Simulation summary

DFT (r2SCAN) predicts that the Al1 Si5 Ti3 (133) surface (space group Cmcm) has a surface energy per unit area of 1.72 J m⁻².

the study of doping limits (r2SCAN+rVV10, against HSE06's band edges) gives Zn19SnTe20 (space group I-4) a lowest Fermi level attainable by p-type doping, referenced to the VBM of -0.71 eV and an upper limit of the Fermi level under n-type doping, measured down from the CBM of 1.45 eV.